{"compound": "Bi2CdK2Rb2", "space_group": "R-3m, rhombohedral", "method": "TASK", "reciprocal of the direction-averaged inverse hole effective mass [m_e]": 1.767}
{"compound": "In3Sc2N5", "space_group": "Imm2, orthorhombic", "method": "PBEsol", "remark": "doubtful", "reciprocal of the direction-averaged inverse hole effective mass [m_e]": 0.706}
{"compound": "Na2SCl4IBr", "space_group": "I4, tetragonal", "method": "PBEsol", "remark": "doubtful", "reciprocal of the direction-averaged inverse hole effective mass [m_e]": 0.453}
{"compound": "CdCa2S3", "space_group": "Immm, orthorhombic", "method": "r2SCAN", "remark": "doubtful", "reciprocal of the direction-averaged inverse hole effective mass [m_e]": 0.664}
{"compound": "KIrTe2", "space_group": "P63/mmc", "method": "PBEsol", "reciprocal of the direction-averaged inverse hole effective mass [m_e]": 0.645, "Hill shear modulus [GPa]": 23.37, "isotropic Young's modulus in the Voigt–Reuss–Hill (VRH) scheme [GPa]": 60.23, "elastic constant C11 [GPa]": 111.4, "elastic constant C12 [GPa]": 43.10}
{"compound": "Ga2In2LuN5", "space_group": "Imm2, orthorhombic", "method": "BEEF-vdW", "reciprocal of the direction-averaged inverse hole effective mass [m_e]": 0.612}
{"compound": "TaAlPbSrO6", "space_group": "F-43m, cubic", "method": "r2SCAN", "reciprocal of the direction-averaged inverse hole effective mass [m_e]": 0.972}
{"compound": "BaOBr", "space_group": "C2/m, monoclinic", "method": "rVV10", "remark": "doubtful", "reciprocal of the direction-averaged inverse hole effective mass [m_e]": 5.137}
{"compound": "SnSrTeO6", "space_group": "P312, trigonal", "method": "vdW-DF2", "reciprocal of the direction-averaged inverse hole effective mass [m_e]": 4.041, "Hill shear modulus [GPa]": 42.89, "isotropic Young's modulus in the Voigt–Reuss–Hill (VRH) scheme [GPa]": 110.0, "elastic constant C11 [GPa]": 190.9, "elastic constant C12 [GPa]": 87.62}
{"compound": "Ga6N5As", "space_group": "P31m, trigonal", "method": "r2SCAN", "reciprocal of the direction-averaged inverse hole effective mass [m_e]": 0.394}
{"compound": "GaBiSe", "space_group": "P21/m", "method": "r2SCAN+rVV10", "reciprocal of the direction-averaged inverse hole effective mass [m_e]": 0.135}
{"compound": "AlGa3As2Sb2", "space_group": "Pmm2, orthorhombic", "method": "r2SCAN", "reciprocal of the direction-averaged inverse hole effective mass [m_e]": 0.107}
{"compound": "Sb4Se4ICl3", "space_group": "Cm", "method": "r2SCAN+D3(BJ)", "reciprocal of the direction-averaged inverse hole effective mass [m_e]": 0.918, "highest Γ-point phonon frequency of the simulation cell [cm⁻¹]": 244.0, "mixing energy relative to SbSeCl and SbSeI in the R-3m structure [meV/atom]": 1.743}
{"compound": "SnLi4SiS6", "space_group": "Cm, monoclinic", "method": "HISS", "remark": "doubtful", "reciprocal of the direction-averaged inverse hole effective mass [m_e]": 0.804}
{"compound": "BiK2LiCl6", "space_group": "R3, rhombohedral", "method": "HLE16", "reciprocal of the direction-averaged inverse hole effective mass [m_e]": 3.404}
{"compound": "RhTaGe", "space_group": "F-43m, cubic", "method": "PBEsol", "remark": "doubtful", "reciprocal of the direction-averaged inverse hole effective mass [m_e]": 0.506}
{"compound": "Au4Rb2K4BrCl", "space_group": "I-4m2, tetragonal", "method": "r2SCAN", "reciprocal of the direction-averaged inverse hole effective mass [m_e]": 0.291, "highest Γ-point phonon frequency of the simulation cell [cm⁻¹]": 143.5, "mixing energy relative to Rb6Au4BrCl and K6Au4BrCl in the I4/mmm structure [meV/atom]": 2.157}
{"compound": "Hg2SnMgS4", "space_group": "I-42m, tetragonal", "method": "r2SCAN", "reciprocal of the direction-averaged inverse hole effective mass [m_e]": 0.705}
{"compound": "Bi2STeF2", "space_group": "P3m1, trigonal", "method": "r2SCAN+rVV10", "reciprocal of the direction-averaged inverse hole effective mass [m_e]": 0.677}
{"compound": "MgZn2CdS2Se2", "space_group": "Pm", "method": "PBEsol", "reciprocal of the direction-averaged inverse hole effective mass [m_e]": 0.334, "Hill shear modulus [GPa]": 22.15, "isotropic Young's modulus in the Voigt–Reuss–Hill (VRH) scheme [GPa]": 59.37, "highest Γ-point phonon frequency of the simulation cell [cm⁻¹]": 344.6, "mixing energy relative to MgCd3S2Se2 and MgZn3S2Se2 in the Pm structure [meV/atom]": -2.278, "polycrystalline Poisson's ratio ν (Hill average)": 0.340}
{"compound": "MgTiN2", "space_group": "Pmmn", "method": "EV93", "reciprocal of the direction-averaged inverse hole effective mass [m_e]": 0.468}
{"compound": "NaCuAsO4", "space_group": "I-4", "method": "HSE06", "remark": "doubtful", "reciprocal of the direction-averaged inverse hole effective mass [m_e]": 3.396}
{"compound": "CaLiSeCl", "space_group": "R3m, rhombohedral", "method": "r2SCAN", "remark": "doubtful", "reciprocal of the direction-averaged inverse hole effective mass [m_e]": 2.537}
{"compound": "AgBSe2", "space_group": "I-42d, tetragonal", "method": "r2SCAN+rVV10", "remark": "doubtful", "reciprocal of the direction-averaged inverse hole effective mass [m_e]": 0.375}
{"compound": "SnCaSc2O6", "space_group": "R3, rhombohedral", "method": "LAK", "remark": "doubtful", "reciprocal of the direction-averaged inverse hole effective mass [m_e]": 2.995}
{"compound": "SnTiO3", "space_group": "P21/m", "method": "AM05+U", "reciprocal of the direction-averaged inverse hole effective mass [m_e]": 1.401}
{"compound": "lanthanum orthoantimonate (LaSbO4)", "space_group": "I41/a, tetragonal", "method": "PBEsol", "reciprocal of the direction-averaged inverse hole effective mass [m_e]": 3.699, "Hill shear modulus [GPa]": 29.86, "isotropic Young's modulus in the Voigt–Reuss–Hill (VRH) scheme [GPa]": 82.80, "elastic constant C11 [GPa]": 197.9, "elastic constant C12 [GPa]": 119.7}
{"compound": "InGaSeS", "space_group": "Pm", "method": "HISS", "reciprocal of the direction-averaged inverse hole effective mass [m_e]": 0.773, "Hill shear modulus [GPa]": 7.80, "isotropic Young's modulus in the Voigt–Reuss–Hill (VRH) scheme [GPa]": 19.66, "highest Γ-point phonon frequency of the simulation cell [cm⁻¹]": 418.8, "mixing energy relative to InGaS2 and InGaSe2 in the P21/m structure [meV/atom]": 6.279, "polycrystalline Poisson's ratio ν (Hill average)": 0.261}
{"compound": "PtAg2F6", "space_group": "R-3, rhombohedral", "method": "PBEsol", "remark": "doubtful", "reciprocal of the direction-averaged inverse hole effective mass [m_e]": 4.547}
{"compound": "Ge4I3Br5", "space_group": "Cm, monoclinic", "method": "TM", "remark": "doubtful", "reciprocal of the direction-averaged inverse hole effective mass [m_e]": 1.508}
{"compound": "In2C3N6", "space_group": "R32", "method": "r2SCAN+SOC", "reciprocal of the direction-averaged inverse hole effective mass [m_e]": 1.459}
{"compound": "SnThK2S4", "space_group": "P2/m, monoclinic", "method": "WC", "reciprocal of the direction-averaged inverse hole effective mass [m_e]": 0.591}